First-principles data

Crystal, Symmetry, System, Method, Remark, Result, observed
Fe5Sn, P-3m1, -, r2SCAN, -, calculated VBM–CBM gap 0.00 eV, -
TiCu3Al2, P63/mmc, "(10-10) facet, t_film = 3.5 Å", PBEsol, -, calculated VBM–CBM gap 0.00 eV, -
ZrNi4In, F-43m, "Al_In center, 1 out of 4", mBEEF, doubtful: it includes the strain energy of another functional's geometry, substitutional energy -0.67 eV, -
SrRu2Ge2, Fddd, "(010) facet, t_film = 7.8 Å", rMS-RPBEl, -, electronic DOS in a window of about ±0.2 eV centered on the Fermi energy 0.688 states/eV per atom, -
NbZn2Ga, P4/mmm, -, r2SCAN, -, lattice constant a 3.872 angstrom; c 3.994 angstrom, -
Hf5AlSn2, C2/c, -, HSE12s, -, electronic DOS in a window of about ±0.4 eV centered on the Fermi energy 0.654 states/eV per atom, -
Ca2WO5, C2, "(001) facet, t_film = 10.7 Å", SevenNet-0 (machine-learned potential), -, surface energy 0.62 J/m2, -
rutile magnesium fluoride, P42/mnm, "(110) facet, t_film = 13.1 Å", AM05, -, calculated smallest direct gap 5.799 eV, bulk MgF2 (P42/mnm): band gap 12.0 eV
Cs2Hg3Ge2S8, P-1, "(001) surface, 8.5 Å film", HSEsol, -, calculated VBM–CBM gap 2.99 eV, -
ordered Ga0.6Al0.4P, C2, "(100) facet, t_film = 4.3 Å", HSE06, -, surface energy 1.47 J/m2, -
A15 Mo3Sn, Pm-3n, -, rev-vdW-DF2, -, electronic DOS in a window of about ±0.4 eV centered on the Fermi energy 0.567 states/eV per atom, -
Pt2AuCu2Pd3, C2/m, -, PET-OMAD-S (machine-learned potential), -, polycrystalline shear wave velocity 1.973 km/s; elastic Debye temperature θ_D 273.0 K, -
Hf4Nb2Al3C3, C2/c, "neutral C vacancy (site 2 of 2), 24-atom cell", PBEsol, -, electronic DOS in a window of about ±0.4 eV centered on the Fermi energy 0.510 states/eV per atom, -
SrLaAgSe3, Cmcm, "v_Se[0] center (5-fold site), pure-element reservoirs, 36-atom supercell", rVV10, doubtful: it includes the strain energy of another functional's geometry, ΔE_f 2.93 eV, -
MoFe4, I4/m, "v_Mo[0] center, 25-atom supercell", r2SCAN, doubtful, electronic DOS in a window of about ±0.4 eV centered on the Fermi energy 0.635 states/eV per atom; spin polarization around the Fermi energy -15.62 %; total magnetic moment per cell 45.68 Bohr magnetons; largest local spin magnetic moment μ_spin 2.632 Bohr magnetons, -
Ag7Cu2, C2/m, "(100) facet, t_film = 13.0 Å", r2SCAN, -, surface energy 1.26 J/m2, -